Computed values

Q: What does r2SCAN give for a neutral O vacancy (site 3 of 3) in Sr3IrO6 (P2_1/c) (cell size N_atoms = 40) (remark: not the ground state)?
A: The net spin magnetisation per cell is 10 Bohr magnetons and the max. atomic spin moment m_s is 1.338 Bohr magnetons.

Q: What does HSE06 give for CsNaTlBi (R3m)?
A: The hole effective mass (harmonic mean over directions) is 0.355 m0.

Task: estimate the r2SCAN result for Be substituting for Mg in MgHg2Te3 (Imm2) (1 in 5).
Answer: computed largest gap near E_F 0.566 eV and computed energy of the lowest unoccupied state relative to the highest occupied state 0.566 eV

Q: What does HSE06 give for a TiAl5(100) slab (C2/m) (t_film = 11.7 Å)?
A: The density of states N(E) averaged over approximately E_F ± 0.2 eV is 0.471 states/eV per atom.

Task: estimate the HSE06 result for a S dopant on a Br site (next to 2 Th) in a sheet of SrThBr6 (1 of 24 replaced).
Answer: computed largest gap near E_F 2.039 eV, computed energy of the lowest unoccupied state relative to the highest occupied state 1.624 eV, net spin magnetisation per cell 1 Bohr magnetons and max. atomic spin moment m_s 0.717 Bohr magnetons

Task: estimate the PBEsol result for a neutral Se interstitial in MnSe2O5 (C2/c) (cell size N_atoms = 32).
Answer: net spin magnetisation per cell 20 Bohr magnetons and max. atomic spin moment m_s 4.207 Bohr magnetons

Q: What does LDA give for a La2Se3(110) slab (P2_1/m) (t_film = 11.3 Å) (remark: doubtful: it includes the strain energy of another functional's geometry)?
A: The surface energy σ is 0.74 J/m².

Task: estimate the HSEsol result for the (110) surface of Y3ScAl4 (P4/mmm) (7.4 Å film).
Answer: density of states N(E) averaged over approximately E_F ± 0.2 eV 0.670 states/eV per atom

Task: estimate the HSE06 result for a Ti dopant on a Zr site in Zr2PdAl3 (R-3m) (1 of 8 replaced).
Answer: substitutional energy 0.56 eV

Q: What does r2SCAN give for AgSi2As3 (Cc)?
A: The computed band-gap energy is 0.19 eV.

Q: What does PBEsol give for Ga substituting for Ta in rock-salt TaC (Fm-3m) (1 in 27)?
A: The substitutional energy is 3.75 eV.

Task: estimate the r2SCAN result for the (001) surface of AgCu3 (Imma) (14.8 Å film).
Answer: computed band-gap energy 0.00 eV